| Crystal | Space group | System | Method | Remark | Result |
|---|---|---|---|---|---|
| double perovskite Ca2MnWO6 | - | - | PBEsol+DMFT | not the ground state | largest long-lived d-shell local moment in the paramagnetic state 4.776 Bohr magnetons; instantaneous d-shell moment (maximum over sites) 4.799 Bohr magnetons |
| Mn2Zr2CGe2 | I4/mmm | neutral Mn vacancy, 35-atom cell | PBEsol+DMFT | - | largest long-lived d-shell local moment in the paramagnetic state 2.387 Bohr magnetons; instantaneous d-shell moment (maximum over sites) 2.894 Bohr magnetons |
| Co2AgAl2 | R3m | Ga substituting for Al (next to 3 Ag, 6 Al and 3 Co), 1 in 14 | PBEsol+DMFT | - | largest long-lived d-shell local moment in the paramagnetic state 0.691 Bohr magnetons; instantaneous d-shell moment (maximum over sites) 1.554 Bohr magnetons |
| Rh3ReAs4 | Pm, monoclinic | - | PBEsol+DMFT | - | largest long-lived d-shell local moment in the paramagnetic state 0.069 Bohr magnetons; instantaneous d-shell moment (maximum over sites) 1.191 Bohr magnetons; quasiparticle mass enhancement factor m*/mb 1.054 |
| (0001)-oriented Fe2Ga3 surface | P-3m1, trigonal | 14.6 Å film | PBEsol+DMFT | - | largest long-lived d-shell local moment in the paramagnetic state 1.803 Bohr magnetons; instantaneous d-shell moment (maximum over sites) 2.313 Bohr magnetons |
| Ni3PdAu2Zn2 | Fmmm, orthorhombic | - | PBEsol+DMFT | - | largest long-lived d-shell local moment in the paramagnetic state 0.379 Bohr magnetons; instantaneous d-shell moment (maximum over sites) 0.988 Bohr magnetons; quasiparticle mass enhancement factor m*/mb 2.211 |
| CoCu | R-3m, rhombohedral | - | PBEsol+DMFT | - | largest long-lived d-shell local moment in the paramagnetic state 0.827 Bohr magnetons; instantaneous d-shell moment (maximum over sites) 1.618 Bohr magnetons; quasiparticle mass enhancement factor m*/mb 2.235 |
| TaMoRh3Co3 | P-6m2 | neutral Co vacancy, 24-atom cell | PBEsol+DMFT | - | largest long-lived d-shell local moment in the paramagnetic state 0.513 Bohr magnetons; instantaneous d-shell moment (maximum over sites) 1.814 Bohr magnetons |
| CrGa2AlO6 | R3 | neutral Al-on-Cr antisite, 40-atom cell | PBEsol+DMFT | - | largest long-lived d-shell local moment in the paramagnetic state 2.942 Bohr magnetons; instantaneous d-shell moment (maximum over sites) 3.072 Bohr magnetons |
| CrGe2F6 | P-1, triclinic | - | PBEsol+DMFT | - | largest long-lived d-shell local moment in the paramagnetic state 3.933 Bohr magnetons; instantaneous d-shell moment (maximum over sites) 3.958 Bohr magnetons |
| HfTa5C6 | C2/m, monoclinic | manganese atom occupying a tantalum lattice site (site 3 of 3), 1 in 15 | PBEsol+DMFT | - | largest long-lived d-shell local moment in the paramagnetic state 2.472 Bohr magnetons; instantaneous d-shell moment (maximum over sites) 2.945 Bohr magnetons |
| Sc4CoZnGa2 | R-3m, rhombohedral | neutral gallium antisite on the scandium site (14-fold site), 32-atom cell | PBEsol+DMFT | - | largest long-lived d-shell local moment in the paramagnetic state 0.931 Bohr magnetons; instantaneous d-shell moment (maximum over sites) 1.640 Bohr magnetons |
| (100)-oriented WFe2Ni surface | I-4m2, tetragonal | 3.6 Å film | PBEsol+DMFT | - | largest long-lived d-shell local moment in the paramagnetic state 2.454 Bohr magnetons; instantaneous d-shell moment (maximum over sites) 2.713 Bohr magnetons |
| (11-20)-oriented BaPdSbO6 surface | P312, trigonal | 5.3 Å film | PBEsol+DMFT | - | largest long-lived d-shell local moment in the paramagnetic state 0.158 Bohr magnetons; instantaneous d-shell moment (maximum over sites) 1.208 Bohr magnetons; quasiparticle mass enhancement factor m*/mb 1.091 |
| (11-20)-oriented Ti2CoNi2Si4 surface | P3m1, trigonal | 5.8 Å film | PBEsol+DMFT | - | largest long-lived d-shell local moment in the paramagnetic state 0.241 Bohr magnetons; instantaneous d-shell moment (maximum over sites) 1.638 Bohr magnetons; quasiparticle mass enhancement factor m*/mb 1.182 |
| wolframite-type InVO4 | P2/c | - | PBEsol+DMFT | - | largest long-lived d-shell local moment in the paramagnetic state 0.058 Bohr magnetons; instantaneous d-shell moment (maximum over sites) 1.453 Bohr magnetons |